Calculated properties

[HSE06 on r2SCAN geometries] CdTe [F-43m], coherent twin interface on the (111) plane, rotation twin, in-plane biaxial strain of −2%, repeat distance 34 Å along the normal (remark: not checked against measurements; a shift away from the gap comes only from the repetition): computed band gap reduction = -0.002 eV, valence-band offset relative to the perfect crystal (positive when the edge is higher) = 0.002 eV, CBM shift relative to the perfect crystal = 0.004 eV
[rev-vdW-DF2] substitutional F on one Al site 2.8 Å below the Al-terminated RuAl(100) surface: height of F relative to the top atomic plane of the clean surface = -3.29 Å, displacement Δr of F from its nominal lattice site = 0.48 Å, shortest d(F–Ru) = 2.27 Å, shortest d(F–Al) = 2.62 Å, atoms-in-molecules (AIM) charge of fluorine = -0.66 e, maximal displacement magnitude among host atoms = 0.12 Å
[ωB97M-V//ωB97X-D3(BJ)] gaseous Mo(CO)5(N2), name: pentacarbonyl(dinitrogen)molybdenum (remark: not checked against measurements; far from the other functionals): adiabatic ionisation potential (AIP) = 7.74 eV
[r2SCAN+rVV10] SiF4 adsorbate on a clean TiO2(101) substrate (anatase phase), 0.86 intact molecules per nm² (remark: not checked against measurements; at best metastable, as a reacted form is lower in r2SCAN+rVV10): ΔE_ads (negative means binding) = -0.81 eV
[PBEsol ΔSCF on r2SCAN+rVV10 geometries] non-crystalline SiO2 carrying 4.1 OH per nm² of surface, C atom (in a molecule with no bond to the surface; bonded to 2 H and 2 C; one of 2 alike) of intact adsorbed (benzene)(1,3-cyclohexadiene)ruthenium, surface coverage 0.69 nm⁻² (remark: its lab check passed, but had no case like this; one small patch, and a learned potential made the glass; the surface is metastable, as it has a lower form): C 1s binding energy (referenced to the vacuum level of the adsorbate-free surface, calibrated to one measured line) = 289.82 eV
[CCSD(T)//ωB97X-D3(BJ)] the gas-phase dissociative ionization e⁻ + PCl2(SMe) → PCl(SMe) + Cl⁺ + 2 e⁻ (remark: not checked against measurements): thermodynamic energy threshold E_thr at 0 K = 16.17 eV
[r2SCAN on r2SCAN+rVV10 geometries] Rh(111) (clean surface), C atom (bonded to 3 H and C) of intact adsorbed acetic acid, surface coverage 1.01 nm⁻²: atoms-in-molecules (AIM) charge on C in the ground state = 0.07 e
[harmonic transition-state theory on r2SCAN+rVV10//rev-vdW-DF2] the reaction HCHO* → HCO* + H* on Si-terminated Mo3Si(110) (remark: the same calculation in rev-vdW-DF2 missed its lab check on barriers): log10(kf/s⁻¹) at 200 °C = 7.7, log10(kf/s⁻¹) at 300 °C = 8.6, log10(kf/s⁻¹) at 400 °C = 9.3, log10 of the backward rate constant in site⁻¹ s⁻¹ at 300 °C and unit coverages = 11.6, log10 of the reaction probability per gas-surface collision at 300 °C = 0.0